Simulation summary

At the HSE06 on r2SCAN+rVV10 geometries level, a 3-layer stack of MoS2 in AbA CaC AbA stacking (sites lettered from the bottom, anions in capitals) (remark: not checked against measurements) shows an E_VBM(Γ) − E_vac (top side) of -5.857 eV, a contribution of layer 1 from the bottom to the valence band maximum of 22 %, a contribution of layer 2 from the bottom to the valence band maximum of 56 %, a contribution of layer 3 from the bottom to the valence band maximum of 22 %, an EC(K) − E_vac,top of -4.270 eV and a CBM weight on layer 1 from the bottom of 0.00 %.
According to r2SCAN+rVV10, an antiparallel bilayer of WSe2 in AbA CbC stacking (sites lettered from the bottom, anions in capitals) (remark: not checked against measurements) has an E_VBM(Γ) − E_vac (top side) of -5.269 eV, a contribution of layer 1 from the bottom to the valence band maximum of 50 %, a contribution of layer 2 from the bottom to the valence band maximum of 50 %, an EC(K) − E_vac,top of -3.657 eV, a CBM weight on layer 1 from the bottom of 50 % and a CBM weight on layer 2 from the bottom of 50 %.